First-principles data

Tantalum atoms randomly occupying aluminum lattice sites in copper dialuminide in I4/mcm (2.9 defects per 100 lattice sites, i.e. 4% of the Al sublattice, static lattice, directionally averaged) was studied in r2SCAN + Kubo-Greenwood on PBEsol geometries, where its ρ_res equals 40.3 micro-ohm cm and its concentration-normalised residual resistivity of the defects equals 14 μΩ cm per % of sites. Within LDA + Kubo-Greenwood on PBEsol geometries, silver atoms randomly occupying molybdenum lattice sites in molybdenum in Im-3m (N_defects/N_sites = 12.0/100, static ions, directional average) is found to have a ρ_res of 63.1 micro-ohm cm and a concentration-normalised residual resistivity of the defects of 5.3 μΩ cm per % of sites. A random distribution of zirconium vacancies in dizirconium silicide in I4/mcm (defects on 6.2 out of 100 sites in the crystal or 9% of zirconium positions, ferromagnetic start, no atomic motion, orientational average, majority and minority spins conducting in parallel) was studied in LDA + Kubo-Greenwood on PBEsol geometries (remark: spin mixing could raise it; from only one cell; not fully relaxed; relaxed without spin), where its ρ_res equals 133 micro-ohm cm and its concentration-normalised residual resistivity of the defects equals 21 μΩ cm per % of sites. A random distribution of lanthanum vacancies in lanthanum disilicide in I41/amd (6.2 defects per 100 lattice sites, i.e. 19% of the La sublattice, static lattice, directionally averaged) was studied in r2SCAN + Kubo-Greenwood on PBEsol geometries (remark: from only two cells), where its ρ_res equals 58.6 micro-ohm cm and its concentration-normalised residual resistivity of the defects equals 9.4 μΩ cm per % of sites. Platinum atoms randomly occupying ruthenium lattice sites in ruthenium in P63/mmc (N_defects/N_sites = 12.0/100, static ions, directional average) was studied in r2SCAN + Kubo-Greenwood on PBEsol geometries, where its ρ_res equals 15.9 micro-ohm cm and its concentration-normalised residual resistivity of the defects equals 1.3 μΩ cm per % of sites. Within LDA + Kubo-Greenwood on PBEsol geometries, randomly placed interstitial B atoms in Al3Sc in Pm-3m (5.8 per 100 lattice sites, atoms at rest, averaged over directions) (remark: not checked against measurements) is found to have a ρ_res of 48.5 micro-ohm cm and a concentration-normalised residual resistivity of the defects of 8.4 μΩ cm per % of sites. Randomly placed S atoms on Al sites in NiAl in Pm-3m (2.8 per 100 lattice sites, or 6% of the Al sites, atoms at rest, averaged over directions) was studied in PBEsol + Kubo-Greenwood, where its ρ_res equals 22.3 micro-ohm cm and its concentration-normalised residual resistivity of the defects equals 7.9 μΩ cm per % of sites. Platinum atoms randomly occupying titanium lattice sites in titanium disilicide in Fddd (2.9 defects per 100 lattice sites, i.e. 9% of the Ti sublattice, static lattice, directionally averaged) was studied in LDA + Kubo-Greenwood on PBEsol geometries, where its ρ_res equals 125 micro-ohm cm and its concentration-normalised residual resistivity of the defects equals 44 μΩ cm per % of sites.